We ran RPA@r²SCAN on ordered Sn0.5Si2.5N4 [F-43m] and found that its alloy formation enthalpy from the Fd-3m parent compounds Si3N4 and Sn3N4 is 81.63 meV atom⁻¹.